Formula  Method  Remark  Adatom migration barrier for hopping in the most favorable direction [eV]  Adatom migration barrier for hopping in the second most favourable direction [eV]
individual F atom on an uncovered InAs(110) substrate  DFT-PBEsol  the same calculation in r2SCAN+rVV10 missed its lab check on barriers; the search for paths was incomplete  0.222  0.615